First-principles data

At the r2SCAN+rVV10 level, the reaction Hf(NMe2)4 → C8H23HfN4* + H* (by C-H scission; Hf(NMe2)4 = tetrakis(dimethylamido)hafnium) at a full inhibitor layer of phenylphosphonic acid (bound by PhPO3H2 → PC6H6O3* + ½ H2; 2.0 per nm²), less one molecule per cell, on W(110) (clean surface) (1.48 nm² cell) shows a Bader charge of the reacting W atom at the transition state of 0.26 e, a Bader charge of the reacting C atom at the transition state of 0.09 e and a Bader charge of the reacting H atom at the transition state of -0.19 e.